{"compound": "Mo2C", "space_group": "No. 162", "system": "(10-10)-oriented surface, 18.0 Å film", "method": "GGA-PBEsol", "γ_surf [J/m2]": 3.44}